Simulation summary

According to r2SCAN meta-GGA, Tl₄Nb₂O₇ in P3̄m1, no. 164 has a highest hole effective mass in any crystal direction of 0.97 m₀, an energy separation between the highest and second-highest valence bands at the VBM k-point of 1.07 eV, a smallest splitting between the lowest and next conduction bands near the conduction band minimum of 1.03 eV, a minimum energy spacing between the highest and second-highest valence bands near the band edge of 0.97 eV, an energy separation between the CBM and the opposite-spin conduction band edge of 0.00 eV and an absolute VBM offset between spin channels of 0.00 eV.
According to r2SCAN meta-GGA, Ga₃Al₂P₃S₃ in Pmm2, no. 25 has a highest hole effective mass in any crystal direction of 27.19 m₀, an energy separation between the highest and second-highest valence bands at the VBM k-point of 0.14 eV, a smallest direct gap between the first and second conduction bands near the band edge of 0.17 eV, a minimum energy spacing between the highest and second-highest valence bands near the band edge of 0.04 eV, an energy separation between the CBM and the opposite-spin conduction band edge of 0.00 eV and an absolute VBM offset between spin channels of 0.00 eV.